Computed values

compound, space group, system, method, result
MoReS₂Te₂, #156, "+1.5% biaxial strain in (0001), no Poisson relaxation", PBE+D3(BJ), average nearest-neighbour interatomic distance 2.538 Å; d_min(Mo–first shell) 2.444 Å; longest Mo–neighbour distance in the first coordination sphere 2.697 Å
Au2Cl3, R-3c, on the lattice of Li2Cl3, DFT-LDA, average nearest-neighbour interatomic distance 2.370 Å; average Au-site bond length (6 nearest neighbors) 2.471 Å
hcp Y, P63/mmc, "+1.5% uniaxial strain along [11-20], other dimensions held", r2SCAN meta-GGA, average nearest-neighbour interatomic distance 3.566 Å; d_min(Y–first shell) 3.566 Å; longest Y–neighbour distance in the first coordination sphere 3.740 Å
SnMoS₄, #156, keeping the SnMoSe₄ lattice, rev-vdW-DF2, average nearest-neighbour interatomic distance 2.542 Å; average S-site bond length (3 nearest neighbors) 2.542 Å
Zr₃MoSe₄Te₄, #156, keeping the W₃MoSe₄Te₄ lattice, rev-vdW-DF2, average nearest-neighbour interatomic distance 2.722 Å; average Zr-site bond length (6 nearest neighbors) 2.781 Å
Mg₃PdCu₈, #115, under +4.5% shear between [100] and [001], GGA-PBEsol, average nearest-neighbour interatomic distance 2.518 Å; d_min(Cu–first shell) 2.390 Å; longest Cu–neighbour distance in the first coordination sphere 2.936 Å
PbSi5C6, P3m1, "-3.6% biaxial strain in the (0001) plane, other dimensions held", GGA-PBE, average nearest-neighbour interatomic distance 1.888 Å; d_min(Pb–first shell) 2.117 Å; longest Pb–neighbour distance in the first coordination sphere 2.275 Å
SnGe₅, #44, "+2.4% biaxial strain in (100), no Poisson relaxation", GGA-PBEsol, average nearest-neighbour interatomic distance 2.534 Å; d_min(Ge–first shell) 2.511 Å; longest Ge–neighbour distance in the first coordination sphere 2.692 Å